DFT results

Crystal, Symmetry, System, Functional, Remark, Result
CuGdO2(11-20) surface, R-3m, "outermost layer CuGdO2, subsurface CuGdO2, from the bulk band edges", DFT-r2SCAN, -, E_vac − E_CBM 1.3 eV
CrSBr (chromium sulfur bromide), Pmmn, -, DFT-HSE06, -, theoretical Eg (monolayer) 1.98 eV
As2Se2S, C2/m, interstitial H, r2SCAN+rVV10 with HSE06 band edges, -, trap level Et − Ev (+/-) 0.83 eV; trap depth Ec − Et (+/-) 0.27 eV
β-gallia, C2/m, nearest-neighbor In_Ga–Si_Ga pair, DFT-HSE06, -, binding energy for Fermi level at the host's own trapped hole's level (isolated defects minus complex) 0.08 eV; binding energy for Fermi level in the middle of the gap (isolated defects minus complex) 0.08 eV; binding energy for Fermi level at the conduction band minimum (isolated defects minus complex) 0.08 eV; binding energy for neutral defects (isolated defects minus complex) 0.08 eV
AlGaCu2O4(10-10) surface, P-3m1, "outermost layer CuO2, subsurface GaAl, from the bulk band edges", DFT-HSE06, -, E_vac − E_VBM 6.0 eV
C22H24O16Pr2, P-1, -, r2SCAN+rVV10, -, enthalpy of formation -0.8 eV/atom
Ca2B2O5 (dicalcium diborate), P21/c, "(1 0 -3) facet, outermost layer O (out of CaBO4), subsurface CaBO3 (out of CaBO4) and CaBO, from the bulk band edges", DFT-HSE06, -, E_vac − E_CBM 0.3 eV
Li8N2Te, I41md, "H_i center, optimal growth conditions for forming the defect", r2SCAN with HSE06 band edges, further charges may be stable, defect formation enthalpy with the Fermi energy at midgap 0.56 eV
AlAuTe2, P42/m, V_Au center, r2SCAN+rVV10 with HSE06 band edges, -, unpaired-spin count for q = +1 0.00; unpaired-spin count for q = 0 1; unpaired-spin count for q = -1 0.00
In2BaO4, P21/c, "V_In center, 4e site (0.44, 0.25, 0.45)", DFT-HSE06, -, trap level Et − Ev (3+/2+) 0.42 eV; trap depth Ec − Et (3+/2+) 2.36 eV; trap level Et − Ev (2+/+) 0.65 eV; trap depth Ec − Et (2+/+) 2.13 eV; trap level Et − Ev (+/0) 1.08 eV; trap depth Ec − Et (+/0) 1.70 eV
AlSb, F-43m, Sb vacancy, r2SCAN+rVV10 with HSE06 band edges, further charges may be stable, unpaired-spin count for q = +1 0.00; unpaired-spin count for q = 0 1; unpaired-spin count for q = -1 0.00; unpaired-spin count for q = -2 1; unpaired-spin count for q = -3 0.00
GaIr2Nb2Sb, I-42d, electron self-trapping, DFT-r2SCAN, no self-trapped carrier was found, self-trapping energy EST 0.00 eV
α-Si3N4, P31c, "S on N's site, site 6c at 0.0 0.69 0.04, in the growth that favours it most", r2SCAN with HSE06 band edges, -, defect formation enthalpy with the Fermi energy at midgap 3.11 eV
TiTe0.485S1.515, P-3m1, chemically disordered alloy, r2SCAN+rVV10, -, enthalpy of formation -1.3 eV/atom
La2PS, P4/mmm, "(110) surface, ending in La2PS over La2PS", r2SCAN+rVV10, -, mean in-plane tensile surface stress 1.1 N/m
rhombohedral lithium metatantalate, -, "F_i migration, -1 charge state", DFT-r2SCAN, this method missed its lab check, E_mig for diffusion in three dimensions 0.58 eV